First-principles data

* LiFeAs (P4/nmm), (100) surface, 7.6 Å film: revPBE (remark: doubtful: it includes the strain energy of another functional's geometry) surface energy σ 0.99 J/m2
* Cd2HgZn2S5 (R3m), (11-20) surface, 8.1 Å film: Stillinger-Weber (force field) surface energy σ 0.92 J/m2
* LiSiNO(100) (Pca2_1), 10.4 Å film: rev-vdW-DF2 (remark: doubtful: it includes the strain energy of another functional's geometry) surface energy σ 1.79 J/m2
* ordered Hf0.5Zr0.5N(010) (C2/m), 7.9 Å film: SevenNet-l3i5 (machine-learned potential) surface energy σ 1.96 J/m2
* sodium antimonite(110) (C2/c), 9.2 Å film: GGA-PBEsol surface energy σ 0.34 J/m2
* Ni2BaAs2(001) (C2/m), 7.8 Å film: GGA-PBE (remark: doubtful: it includes the strain energy of another functional's geometry) surface energy σ 0.54 J/m2
* LiC6 (P6/mmm), (10-10) surface, 11.2 Å film: PBE+D3(BJ) (remark: doubtful: it includes the strain energy of another functional's geometry) surface energy σ 4.13 J/m2
* CaKCO3F(11-20) (P-6m2), 10.3 Å film: SevenNet-0 (machine-learned potential) surface energy σ 0.43 J/m2
* MoW5(010) (Cmmm), 4.5 Å film: GGA-PBEsol (remark: doubtful: it includes the strain energy of another functional's geometry) surface energy σ 3.38 J/m2
* ordered Sn0.5Si0.5O2(010) (Cmmm), 13.0 Å film: DFT-LDA (remark: doubtful: it includes the strain energy of another functional's geometry) surface energy σ 1.48 J/m2
* In6PSb5 (P-3m1), (10-10) surface, 3.7 Å film: r2SCAN meta-GGA (remark: doubtful: it includes the strain energy of another functional's geometry) surface energy σ 0.44 J/m2
* tantalum digermanide(0001) (P6_222), 11.2 Å film: r2SCAN meta-GGA (remark: doubtful: it includes the strain energy of another functional's geometry) surface energy σ 1.88 J/m2
* ordered Mg0.5Cd0.5Te(11-20) (R3m), 9.3 Å film: MACE-MPA-0 (machine-learned potential) surface energy σ 0.23 J/m2
* rock-salt TiN (Fm-3m), (001) surface, 4.2 Å film: r2SCAN meta-GGA surface energy σ 1.56 J/m2
* ordered Sc0.5Al0.5N(11-20) (R-3m), 9.2 Å film: PET-MAD-S 1.6 (machine-learned potential) surface energy σ 2.92 J/m2
* β-silicon nitride(0001) (P6_3/m), 4.4 Å film: optB88-vdW (remark: doubtful: it includes the strain energy of another functional's geometry) surface energy σ 3.20 J/m2 [expt.: Si3N4 (phase not stated): mean surface energy = 1.8 J/m² (clean powder surface)]